DFT results

Calculations on Cu replacing Ti in anatase (titanium dioxide) (charge -1, spin 1, about D2d symmetry, nucleus: Cu with 6 O at 1.96 to 1.99 Å, part of the defect and with the most spin) with PBEsol on HSE06 geometries (remark: not checked against measurements) yield a quadrupole coupling eQVzz/h of ⁶³Cu of 6.44 MHz.
Calculations on Cu on Si's site in 4H-SiC [P63mc] (4H polytype, charge -2, spin 1/2, on the hexagonal site of Si, about Cs symmetry, nucleus: Cu with 4 C at 2.01 to 2.05 Å, part of the defect and with the most spin) with r²SCAN on HSE06 geometries (remark: not checked against measurements) yield a quadrupole coupling eQVzz/h of ⁶³Cu of 71.2 MHz.
With DD-PBE0 on HSE06 geometries, we obtain for Cu replacing Hf in ordered Hf0.5Zr0.5O2 [Pc] (polar orthorhombic phase, Hf and Zr in alternate (001) planes, charge +1, spin 2, about C1 symmetry, nucleus: Cu with 6 O at 1.94 to 2.22 Å, part of the defect and with the most spin) (remark: not checked against measurements; this charge is never the stable one; a lower, rearranged state exists) a quadrupole coupling eQVzz/h of ⁶³Cu of -7.52 MHz.